Calculated properties

| Compound | Symmetry | Method | Remark | Result |
|---|---|---|---|---|
| Ba2Al2Sb3 | C2/m | r2SCAN+rVV10 | - | single-crystal elastic constant C46 6.2 GPa |
| yttrium manganese scandium sulfide (Y2MnScS6) | No. 14 | r2SCAN | - | single-crystal elastic constant C11 117 GPa; single-crystal elastic constant C12 57.2 GPa; single-crystal elastic constant C13 49.6 GPa; single-crystal elastic constant C22 155 GPa; single-crystal elastic constant C23 59.8 GPa; single-crystal elastic constant C33 126 GPa |
| niobium chromium boride (NbCr2B2) | No. 139 | r2SCAN | elastically unstable | single-crystal elastic constant C11 339 GPa; single-crystal elastic constant C12 359 GPa; single-crystal elastic constant C13 146 GPa; single-crystal elastic constant C33 582 GPa; single-crystal elastic constant C44 203 GPa; single-crystal elastic constant C66 225 GPa |
| Pd2Au | I4/mmm | r2SCAN | - | single-crystal elastic constant C11 253 GPa; single-crystal elastic constant C12 114 GPa; single-crystal elastic constant C13 161 GPa; single-crystal elastic constant C33 197 GPa; single-crystal elastic constant C44 67.3 GPa; single-crystal elastic constant C66 12.2 GPa |
| SrSb2F12 | No. 2 | r2SCAN+rVV10 | - | single-crystal elastic constant C24 -4.2 GPa; single-crystal elastic constant C25 0.9 GPa; single-crystal elastic constant C26 0.9 GPa; single-crystal elastic constant C34 0.7 GPa; single-crystal elastic constant C35 -4.3 GPa; single-crystal elastic constant C36 1.7 GPa |
| Rh3In2Ga intermetallic | No. 65 | r2SCAN | - | single-crystal elastic constant C44 80.5 GPa; single-crystal elastic constant C55 83.7 GPa; single-crystal elastic constant C66 87.2 GPa |
| C8H12N2O3 | No. 2 | r2SCAN+rVV10 | - | single-crystal elastic constant C45 -3.0 GPa; single-crystal elastic constant C46 -2.3 GPa; single-crystal elastic constant C56 1.0 GPa |
| strontium yttrium zirconium arsenide (Sr2YZrAs4) | No. 10 | r2SCAN+rVV10 | - | single-crystal elastic constant C11 112 GPa; single-crystal elastic constant C12 35.4 GPa; single-crystal elastic constant C13 50.5 GPa; single-crystal elastic constant C22 112 GPa; single-crystal elastic constant C23 50.1 GPa; single-crystal elastic constant C33 106 GPa |
| calcium palladium phosphide (Ca3Pd4P4) | No. 71 | r2SCAN | - | single-crystal elastic constant C44 45.6 GPa; single-crystal elastic constant C55 40.4 GPa; single-crystal elastic constant C66 38.7 GPa |
| Zr4PdGa | I422 | r2SCAN | - | single-crystal elastic constant C11 169 GPa; single-crystal elastic constant C12 98.2 GPa; single-crystal elastic constant C13 100 GPa; single-crystal elastic constant C33 145 GPa; single-crystal elastic constant C44 34.8 GPa; single-crystal elastic constant C66 1.7 GPa |
| Ti6Ir5Zn | C2/m | r2SCAN | - | single-crystal elastic constant C44 87.5 GPa; single-crystal elastic constant C55 57.7 GPa; single-crystal elastic constant C66 59.1 GPa; single-crystal elastic constant C15 25.8 GPa; single-crystal elastic constant C25 -0.1 GPa; single-crystal elastic constant C35 -11.9 GPa |
| calcium yttrium manganese oxide (CaYMn2O6) | No. 31 | r2SCAN+U | - | single-crystal elastic constant C11 281 GPa; single-crystal elastic constant C12 144 GPa; single-crystal elastic constant C13 151 GPa; single-crystal elastic constant C22 273 GPa; single-crystal elastic constant C23 127 GPa; single-crystal elastic constant C33 290 GPa |
| Mg4Ag2Zn3 intermetallic | No. 164 | r2SCAN | - | single-crystal elastic constant C11 129 GPa; single-crystal elastic constant C12 45.3 GPa; single-crystal elastic constant C13 27.5 GPa; single-crystal elastic constant C33 112 GPa; single-crystal elastic constant C44 17.8 GPa; single-crystal elastic constant C14 -19.5 GPa |
| NbV2S6 | C2/m | r2SCAN+rVV10 | - | single-crystal elastic constant C44 39.2 GPa; single-crystal elastic constant C55 35.0 GPa; single-crystal elastic constant C66 28.3 GPa; single-crystal elastic constant C15 11.0 GPa; single-crystal elastic constant C25 0.6 GPa; single-crystal elastic constant C35 26.2 GPa |
| CuScSb2S5 | Cmc21 | r2SCAN+rVV10 | - | single-crystal elastic constant C11 118 GPa; single-crystal elastic constant C12 17.5 GPa; single-crystal elastic constant C13 32.2 GPa; single-crystal elastic constant C22 29.1 GPa; single-crystal elastic constant C23 18.7 GPa; single-crystal elastic constant C33 66.5 GPa |
| MgPtGa2 | Cmcm | r2SCAN | - | single-crystal elastic constant C44 37.5 GPa; single-crystal elastic constant C55 58.6 GPa; single-crystal elastic constant C66 36.8 GPa |